Simulation summary

| crystal | space group | system | theory | LDA energy relative to the mixture of competing phases [meV/atom] |
|---|---|---|---|---|
| TaOs3SiB | P-62m | compare: mixture | LDA against the same mixture | 46 |
| LaWO3N | Cc, #9 | compare: mixture | LDA against the same mixture | 82 |
| MgO2 | Pa-3 | compare: mixture | LDA against the same mixture | 94 |
| ZrNH | F-43m, #216 | compare: mixture | LDA against the same mixture | 49 |
| Cu2ZnO4 | Fd-3m, #227 | compare: mixture | LDA against the same mixture | 82 |
| rock-salt NbC | Fm-3m | compare: mixture | LDA against the same mixture | 6 |
| Al5C3N | P6_3mc, #186 | compare: mixture | LDA against the same mixture | 52 |
| Cu2IrO3 | C2/m, #12 | compare: mixture | LDA against the same mixture | 126 |
| Sr2Hf2Ta2O11 | P-1, #2 | compare: mixture | LDA against the same mixture | 19 |
| PtBe2 | Fddd, #70 | compare: mixture | LDA against the same mixture | -27 |
| Li5Ga2 | R-3m, #166 | compare: mixture | LDA against the same mixture | -4 |
| PdSnF8 | Imm2, #44 | compare: mixture | LDA against the same mixture | 32 |
| Mg3Ti4Nb2N9 | I4_1/a, #88 | compare: mixture | LDA against the same mixture | 43 |
| Li7Rh | Pmna, #53 | compare: mixture | LDA against the same mixture | 26 |
| LiH6AsO6 | R3 | compare: mixture | LDA against the same mixture | 29 |
| K4RhO4 | I4/m, #87 | compare: mixture | LDA against the same mixture | -10 |